* TiWRu3Co3 (P-4m2), neutral antisite Co on the Ru sublattice (next to 6 Co, 2 Ru, 2 Ti and 2 W), 32-atom simulation cell: r2SCAN meta-GGA electronic density of states near the Fermi level (within about 0.4 eV) 1.037 states/eV per atom
* ordered AlP0.5As0.5 (P-6m2): r²SCAN+SOC electronic density of states near the Fermi level (within about 0.4 eV) 0.187 states/eV per atom
* TiPt12Sn3 (P4/mmm): r2SCAN meta-GGA electronic density of states near the Fermi level (within about 0.4 eV) 0.337 states/eV per atom
* Ba8Bi5Se (I-4), neutral Ba vacancy (9-fold site), 28-atom simulation cell: r²SCAN+SOC electronic density of states near the Fermi level (within about 0.4 eV) 0.587 states/eV per atom
* PtNi3 (Cmmm), neutral H interstitial, 32-atom simulation cell: DFT (PBEsol) electronic density of states near the Fermi level (within about 0.4 eV) 1.454 states/eV per atom, electron spin polarization in an energy window around EF -52.14 %, total magnetization of the cell 18.42 Bohr magnetons, largest on-site spin moment 0.726 Bohr magnetons
* TaSn2S3Se3 (P3m1): HISS electronic density of states near the Fermi level (within about 0.4 eV) 0.194 states/eV per atom
* Sr2In (P31m), Mg atom occupying an In lattice site (6-fold site), 1/9 substitution: DFT (PBEsol) electronic density of states near the Fermi level (within about 0.4 eV) 0.983 states/eV per atom
* Ti3Ga (Pm-3n), neutral antisite Ga on the Ti sublattice, 32-atom simulation cell: r²SCAN+SOC electronic density of states near the Fermi level (within about 0.4 eV) 1.173 states/eV per atom
* Pd13Cu3 (Amm2): r2SCAN meta-GGA electronic density of states near the Fermi level (within about 0.4 eV) 1.385 states/eV per atom
* Mg2ScSn (P4/mmm), neutral Sc vacancy, 32-atom simulation cell: DFT (PBEsol) electronic density of states near the Fermi level (within about 0.4 eV) 0.393 states/eV per atom
* ordered Zr0.6Ti0.4O (C2/m): vdW-DF (remark: doubtful: the average over energy may be far from the value at the Fermi level itself, and can even change the other way) electronic density of states near the Fermi level (within about 0.4 eV) 0.445 states/eV per atom
* Cu3AsS4 (P-43m), In atom occupying a Cu lattice site, 1/12 substitution: DFT-LDA electronic density of states near the Fermi level (within about 0.4 eV) 0.361 states/eV per atom
* Hf3S2SeTe3 (Cm): HSEsol electronic density of states near the Fermi level (within about 0.4 eV) 0.088 states/eV per atom
* ordered W0.75Mo0.25 (C2/m): r2SCAN meta-GGA electronic density of states near the Fermi level (within about 0.4 eV) 0.470 states/eV per atom
* Ra2CuPoO6 (Fm-3m), neutral O vacancy, 40-atom simulation cell: DFT (PBEsol) electronic density of states near the Fermi level (within about 0.4 eV) 0.238 states/eV per atom
* MgScZnIn (F-43m), Au atom occupying a Mg lattice site, 1/8 substitution: r²SCAN+SOC electronic density of states near the Fermi level (within about 0.4 eV) 0.347 states/eV per atom